We ran PBE0@PBE on the (001) surface of YNbO4 in P2/c (10.5 Å film) and found that its ionization energy is 8.8 eV.
We ran PET-OMat-S+D3(BJ) (machine-learned potential) on a sheet of Hf3ZrS8 and found that its formation energy is -1.6 eV per atom.
We ran r²SCAN+D4 on a sheet of Bi2Te2S in R-3m, #166 (3-layer slab) and found that its hole mass (harmonic mean over directions) is 0.532 m_e.
We ran PBEsol on Al3GaAs4 in P-43m and found that its theoretical widest gap near the Fermi level is 1.052 eV and its theoretical gap between filled and empty levels is 1.052 eV. Measurements on Ga0.25Al0.75As (alloy, F-43m) find a band gap of 2.0 eV (300 K, indirect, Schottky barrier photoresponse).
When neutral hydrogen in an interstitial position (H_{i}) in RbZn4As3 in P4/mmm, #123 (32-atom supercell, referenced to the pure elements) is calculated with r²SCAN+rVV10 (remark: doubtful: it includes the strain energy of another functional's geometry), the formation energy is 1.0 eV.
We ran PBEsol on Mn substituting for V in TiVO3 in R-3 (1 in 8) and found that its net spin moment of the cell is 2 μB and its largest spin moment on one atom is 3.717 μB.
We ran HSE06@PBE on the corundum-type diindium trioxide (0001) surface (9.7 Å thin film) and found that its electron affinity is 4.7 eV. As measured, In2O3 (Ia-3) has an electron affinity of 4.5 eV.
When the nickel (111) surface (9.9 Å thin film) is calculated with MACE-MPA-0 (machine-learned potential), the surface energy is 2.6 J/m². In the lab, Ni (Fm-3m) shows a mean surface energy of 1.94 J/m² (at melting point, in vacuum, zero creep).